| crystal | space group | case | method | remark | result |
|---|---|---|---|---|---|
| an O vacancy holding one H in amorphous In-Ga-Zn oxide (In:Ga:Zn = 3:1:1) | - | charge -1, with H bonded to Ga at 1.59 Å, In at 2.15 Å, and 2.57 Å from the nearest O | r2SCAN | a learned potential made the glass; this method's wavenumbers just missed their lab check | harmonic ν_max of H 1733 1/cm; Bader charge of H -0.44 e |
| hexagonal GeO₂ | - | V_O–Hᵢ center, charge 0, spin 1/2, about C1 symmetry, nucleus: O with 1 H at 0.98 Å and 2 Ge at 1.80 to 2.17 Å, 3.75 Å from the atom with the most spin | r2SCAN on HSE06 geometries | this charge is never the stable one; in a test radical the isotropic part was over 25% off the all-electron value | ¹⁷O A_iso -39.2 MHz; anisotropic ¹⁷O hyperfine coupling constant b (A∥ = a + 2b) -2.46 MHz |
| Si(100)-(2×1), with one Cl on each dimer atom | - | etch step (*Ge)2(*SiCl)SiCl → the surface without it + SiCl2(g) (SiCl2 leaving, with its neighbour's Cl; Ge in place of two of the site's Si neighbours), 1.18 nm² cell | RPBE//r2SCAN+rVV10 | r2SCAN+rVV10 missed its lab check on barriers; for the first to leave a perfect terrace; the saddle may be that of another motion | energy barrier 4.01 eV; activation energy of the reverse reaction, measured from an intermediate 1.04 eV; E_a,overall (largest rise from any state to a later one, incl. desorption) 4.01 eV |
| wurtzite-structure AlN with 4.17% of its cation sites occupied by Cr | - | zero stress, single Al₄₆Cr₂N₄₈ SQS, lowest-energy unconstrained switching path found, 48 f.u. reversed | HSE06 on r2SCAN+rVV10 geometries | - | calculated VBM–CBM gap (at the transition state) 2.39 eV |
| H₂O₂ on clean Co(0001) | - | undissociated, 1.19 molecules/nm² | r2SCAN+rVV10 | at best metastable, as a reacted form is lower in r2SCAN+rVV10 | adsorbate charge state from Bader charge analysis (net charge, electron gain negative) -0.07 e; ΔΦ_ads -0.07 eV; magnitude of the net Hirshfeld spin moment on the adsorbate 0.04 μ_B |
| amorphous InGaZnO_x (In/Ga/Zn molar ratio 2/3/1) | - | Ga atom (bonded to 4 O; 3.42 Å from the defect) at an O vacancy holding one H (charge -1; as H on metal; the missing O was bonded to 2 In, 1 Ga and 1 Zn; nearest metals In at 1.5 Å, In at 1.8 Å, In at 2.6 Å, In at 2.8 Å and Ga at 3.4 Å) | r2SCAN | not checked against measurements; a learned potential made the glass; metals trap two of the electrons, and in HSE06 such forms are almost never as stable as charge +1; without the cell's charged background, about 0.2 eV higher per unit of positive charge; with the core hole its sign may differ | Ga 1s binding energy shift in the initial-state approximation, relative to the Ga mean in the pristine film 0.45 eV; initial-state Ga 1s core-level binding energy shift relative to the same atom in the defect-free structure 0.12 eV |
| insertion SiH₄(g) + SiH₂(g) → Si₂H₆(g) | - | - | transition-state theory with Eckart tunneling on ωB97M-V//ωB97X-D3(BJ) | this method missed its lab check on rates; part of the path wasn't followed, so the barrier may be higher; overstated, as the saddle lies below the reactants; may be far slower at low pressure | log₁₀ of the rate coefficient in cm³ molecule⁻¹ s⁻¹ at 100 °C in the high-pressure limit -9.3; log₁₀ of the rate coefficient in cm³ molecule⁻¹ s⁻¹ at 200 °C in the high-pressure limit -9.3; log₁₀ of the rate coefficient in cm³ molecule⁻¹ s⁻¹ at 300 °C in the high-pressure limit -9.5; log₁₀ of the rate coefficient in cm³ molecule⁻¹ s⁻¹ at 400 °C in the high-pressure limit -9.7 |
| HfCp(NMe2)3 adsorbed on bare Ru(0001) | - | undissociated, 0.99 molecules/nm² | rev-vdW-DF2 | the same calculation in r2SCAN+rVV10 missed its lab check | adsorption energy (negative if bound) -2.82 eV |
| intermetallic YMgAl | P6̄2m, #189 | crystal structure from r2SCAN | r2SCAN | - | Fermi velocity averaged over the Fermi surface 4.48 ×10⁵ m/s |
| gas-phase dissociation ZnEt2(NCMe)⁺ → ZnEt2 + MeCN⁺ | - | NCMe: acetonitrile | ωB97M-V//ωB97X-D3(BJ) | not checked against measurements | D(0 K) 5.04 eV |
| hydrolytic cleavage of the Ge-Ge bond of GeH₂(OH)-GeH₃ in liquid water (cluster model for Ge) | - | direct pathway with no adduct intermediate, in pure water, 3 extra water molecules treated explicitly | ωB97M-V/C-PCM//B3LYP-D4 | this method missed its lab check; in ωB97M-V/SMD it lies below a neighboring minimum, so is no barrier from that side | TS2 free energy referenced to the free reactants (H-transfer step, T = 25 °C) 132.5 kJ/mol |
| the reaction Ti(NH)I3* → Ti(NH)I2* + I* on N/Ti-terminated TiN(100) | - | - | r2SCAN+rVV10//rev-vdW-DF2 | this method puts whole depositions too far uphill | energy change of the surface reaction, each species adsorbed on its own 0.32 eV |